DFT results

The (110) surface of RhCoAl2 [Fm-3m] (12.3 Å film) was studied in HSE06 hybrid DFT, where its calculated E_g equals 0.00 eV. Within r2SCAN meta-GGA, a neutral vacant H site (4-fold site) in CoScH3 [Cmcm] (pure-element reservoirs, 40-atom supercell) (remark: doubtful: it includes the strain energy of another functional's geometry) is found to have a defect formation energy of 0.79 eV. Within vdW-DF3-opt2, a neutral vacant O site (site 3 of 4) in KSO4 [P-1] (24-atom supercell) is found to have a calculated largest energy gap near the Fermi level of 3.283 eV and a calculated HOMO-LUMO energy gap ΔE_HL of 3.283 eV. Within HSE06 hybrid DFT, the (010) surface of In5PAs4 [Imm2] (10.7 Å film) is found to have an electron affinity of 3.89 eV. A neutral vacant Pd site in PdSr2Ba2 [P4/mmm] (pure-element reservoirs, 30-atom supercell) was studied in HSE06 hybrid DFT (remark: doubtful: it includes the strain energy of another functional's geometry), where its defect formation energy equals 1.43 eV. Substitutional Mn on the Ta site in TaP [I4_1md] (dopant: Mn, 25%) was studied in optB88-vdW, where its calculated HOMO-LUMO energy gap ΔE_HL equals 0.000 eV. Substitutional In on the Ag site in Ag4La3Ba [P4/mmm] (site fraction 1/16) was studied in DFT (PBEsol), where its ΔE_sub equals -0.61 eV. Within DFT (PBEsol), In3Y3SeS5 [Cm] (remark: doubtful) is found to have an electron effective mass of 0.37 mₑ. Within DFT (PBEsol), Ga2InBAs4(11-20) surface [R3m] (thickness t = 5.9 Å) is found to have an ionization potential of 4.64 eV. Sc4La2As2S [Cm] was studied in r2SCAN meta-GGA, where its transverse acoustic velocity v_T in polycrystalline form equals 2.573 km/s and its Θ_D (elastic) equals 294.5 K. WSeTe [C2/m] was studied in rVV10, where its volume equals 24.6 Å³/atom. Au4PtSc5(110) surface [P4/mmm] (thickness t = 7.1 Å) was studied in r2SCAN+SOC, where its calculated E_g equals 0.00 eV. Pt2ZrMg3(110) surface [Pmc2_1] (thickness t = 7.4 Å) was studied in r2SCAN meta-GGA, where its average nearest-neighbor distance equals 2.624 angstrom, its slab thickness d between the centres of the outermost atoms equals 6.742 angstrom and its minimum nearest-neighbour distance equals 2.528 angstrom. A neutral Mg vacancy (site 1 of 2) in Mg2IrCuO6 [R3] (40-atom cell) was studied in r2SCAN+SOC, where its mean density of states in a window of roughly ±0.4 eV centred on E_F equals 0.526 states/eV per atom. Sn2RhIr3 [Pmn2_1] was studied in HSE06 hybrid DFT, where its volume equals 15.7 Å³/atom. TcUC2(001) surface [Pnma] (thickness t = 11.0 Å) was studied in r2SCAN+SOC, where its mean density of states in a window of roughly ±0.2 eV centred on E_F equals 1.353 states/eV per atom. AlGa2InAs4 [C2] was studied in DFT (PBEsol), where its calculated E_g equals 0.55 eV. Sn4CdTe5 [I4/m] was studied in optB86b-vdW (remark: doubtful: it includes the strain energy of another functional's geometry), where its formation enthalpy equals -0.30 eV/atom. Within r2SCAN+SOC, substitutional As on the Ge site in NiPtTi2Ge2 [P-4m2] (site fraction 1/8) (remark: doubtful: it includes the strain energy of another functional's geometry) is found to have a ΔE_sub of 0.18 eV. In the lab, undoped LiH3Se2O6 (Pc) shows an optical gap of 4.9 eV (single crystal, 293 K, optical absorption edge). A neutral native Se interstitial in LiH3Se2O6 [P1] (72-atom supercell) was studied in GW (G0W0 from r2SCAN), where its calculated largest energy gap near the Fermi level equals 5.564 eV and its calculated HOMO-LUMO energy gap ΔE_HL equals 5.564 eV. A neutral vacant Ni site (next to 10 Ni) in Ni11HfP [C2/m] (26-atom supercell) was studied in r2SCAN meta-GGA (remark: doubtful: the cells may be in different spin or electronic states, so their differences needn't come from the stated change), where its mean density of states in a window of roughly ±0.4 eV centred on E_F equals 0.987 states/eV per atom, its near-E_F spin polarization equals -47.63 % and its highest spin magnetic moment among all atomic sites equals 0.701 Bohr magnetons. A neutral vacant S site (site 4 of 7) in MoTa3S7Se [R3m] (36-atom supercell) was studied in rVV10, where its avg. 1NN radial relaxation around the defect (+ outward, − inward) equals 0.223 angstrom and its maximum atomic displacement in the host lattice equals 0.618 angstrom. Substitutional Au on the Ag site in Zn3AgBa2 [Fmmm] (site fraction 1/4) was studied in mBEEF, where its mean density of states in a window of roughly ±0.4 eV centred on E_F equals 0.703 states/eV per atom. Within DFT (PBEsol), Au substituting for Pd in PdCuIn4 [I422] (12.5% Au) is found to have a mean density of states in a window of roughly ±0.4 eV centred on E_F of 0.400 states/eV per atom. Within r2SCAN meta-GGA, a neutral Sr-on-Ba antisite in Ba2SrReO6 [R-3] (30-atom cell) is found to have a calculated largest energy gap near the Fermi level of 2.111 eV and a calculated HOMO-LUMO energy gap ΔE_HL of 0.139 eV. Within r2SCAN+SOC, CdAg2SiSe2Te2 [C2] (remark: doubtful: it includes the strain energy of another functional's geometry) is found to have a formation enthalpy of -0.32 eV/atom. Within r2SCAN+SOC, SnAg3La4(100) surface [I4/mmm] (thickness t = 13.5 Å) is found to have a mean density of states in a window of roughly ±0.2 eV centred on E_F of 1.012 states/eV per atom. The (001) surface of Au2Pd3Sn2 [C2/m] (6.5 Å film) was studied in r2SCAN meta-GGA, where its mean density of states in a window of roughly ±0.2 eV centred on E_F equals 0.418 states/eV per atom. Pd5PtGeSi2 [Amm2] was studied in SevenNet-l3i5 (machine-learned potential), where its min. optical phonon freq. at Γ (imag. as negative) equals 44.61 cm^-1. A neutral In-on-Au antisite in Pd2Au3AgIn3 [P-62m] (27-atom cell) was studied in r2SCAN+rVV10, where its mean density of states in a window of roughly ±0.4 eV centred on E_F equals 0.305 states/eV per atom. Within HSE12, MnLi2TeO6 [R3] is found to have a calculated largest energy gap near the Fermi level of 3.428 eV, a calculated HOMO-LUMO energy gap ΔE_HL of 3.428 eV and a highest spin magnetic moment among all atomic sites of 2.792 Bohr magnetons. Within MACE-MPA-0 (machine-learned potential), CuIrBa2S6 [I4/m] is found to have an elastic tensor component C11 of 100.7 GPa, an elastic tensor component C12 of 55.93 GPa, an elastic tensor component C13 of 27.91 GPa, an elastic tensor component C33 of 72.72 GPa, an elastic tensor component C44 of 6.97 GPa and a highest zone-center phonon frequency of the computed cell of 288.1 cm^-1.